1. α-quartz SiO₂, magnesium replacing silicon paired with gallium replacing silicon (Mg_Si–Ga_Si), charge 0, spin 1/2, about C1 symmetry, nucleus: Mg with 4 O at 1.83 to 2.27 Å, part of the defect, 2.13 Å from the atom with the most spin: r²SCAN on HSE06 geometries ²⁵Mg quadrupolar coupling constant C_Q -24.3 MHz, Voronoi spin population of the atom -0.003 electrons
2. Si₂N₂O [Cmc2₁], bismuth replacing silicon (Bi_Si), net spin 0 μB at charge -1 and 1 μB at charge -2: DD-r²SCAN + one-dimensional multiphonon theory with HSE06 coupling (remark: it has rearranged away from the named sites; one charge is never the lowest (negative U); such values missed their lab check badly, and real capture can be far faster) electron capture cross section by direct multiphonon emission at room temperature for the defect in charge state -1 1.8e-19 cm²
3. otherwise bare GaN(10-10), reaction GaCl2* → GaCl* + Cl* (decomposition of an adsorbed fragment; the group's Cl moves to a surface N atom that is two bonds from its site, and its Ga atom bonds to a surface Ga atom that is three or more bonds from its site) at two bonded surface atoms (Ga-H and N-GaCl2), 1.32 nm² cell: rev-vdW-DF2//r²SCAN+rVV10 (remark: r2SCAN+rVV10 missed its lab check on barriers; a higher saddle may lie on the way; a spin crossing wasn't calculated; the surface rearranged as it relaxed) E_a 2.42 eV, reverse activation barrier E_a(rev) 0.30 eV
4. the reaction Ni(iPr-amd)2* → Ni(iPr-amd)* + iPr-amd* on Ni/Si-terminated NiSi(111) precovered with 3.9 CH3 per nm², 1.54 nm² cell, iPr-amd: N,N'-diisopropylacetamidinate: harmonic transition-state theory on r²SCAN+rVV10//rev-vdW-DF2 (remark: the same calculation in rev-vdW-DF2 missed its lab check on clean surfaces' barriers; the surface itself rearranges; the layer rearranges into a higher form than its reference, and a lower one may exist; a lower path may have been missed; any barrier to entering the layer is left out; may be too fast, as any rise to the separated fragments isn't counted) log10 of the reactive sticking probability at 300 °C, assuming no blocking by the layer -3.4
5. Al₂Pt [Fm-3m], randomly distributed substitutional Pt on Al sites, 5.8 per 100 lattice sites, or 9% of the Al sites, atoms at rest, averaged over directions: PBEsol + Kubo-Greenwood (remark: spin-orbit coupling, which is left out, would probably raise it) residual resistivity ρ_0 30.3 μΩ·cm, ρ_res/c (c = defect concentration) 5.2 μΩ cm per % of sites
6. cubic In₂O₃, zinc replacing indium paired with germanium replacing indium (Zn_In–Ge_In), charge +1, spin 1/2, on the In site with 6 O at a mean 2.18 Å and the In site with 6 O at a mean 2.19 Å, about C1 symmetry, nucleus: In with 6 O at 2.16 to 2.26 Å, 2.26 Å from the atom with the most spin: HSE (remark: a lower, rearranged state exists; the isotropic part lacks core polarization) A(¹¹⁵In) principal value (smallest in magnitude) -78.2 MHz, A(¹¹⁵In) principal value (second largest in magnitude) -79.8 MHz, A(¹¹⁵In) principal value (largest in magnitude) -82.9 MHz
7. aqueous-phase reaction of HF₂⁻ with Si(OH)₃-SiF₃ (Si cluster model) that breaks the Si-Si bond, 3 further explicit waters, etchant at 1 mol/L, associative path: PBE0-D3(BJ)/SMD//B3LYP-D4 (remark: this method missed its lab check; the change with temperature is unreliable) log₁₀(k_TST/s⁻¹) per bond (80 °C, [etchant] = 1 M) 6.6
8. reactant complex of the gas-phase addition MoO2(acac)2 + BCl3 → MoO(BCl2O)(acac)2Cl, singlet; acac: acetylacetonate: r²SCAN-D4//ωB97X-D3(BJ) (ωB97X-V for some structures) (remark: not checked against measurements) enthalpy change from the free reactants at 298 K -88.6 kJ/mol